First-principles data

r2SCAN run on fcc Cu Σ5(310)[001] symmetric tilt grain boundary with substitutional Mg, one Mg atom per 0.20 nm² of GB area, tension normal to the GB at 0 K, lateral lattice parameters fixed, 40-site bicrystal, minimum width 3.6 Å, GB spacing 12 Å, strain relative to the length of the clean bicrystal finished: d(Cu–Cu) of the most-stretched pair at ε = 0% = 2.40 Å, distance from the center of the largest void to the nearest nucleus at 0% strain = 2.0 Å